At the EV93 level, the platinum palladium silicide Pt6Pd5Si (Cmmm) (lattice fixed to that of Pt6Ni5Si) shows a density of electronic states g(E) within roughly 0.4 eV on either side of the Fermi level of 0.951 states/eV per atom.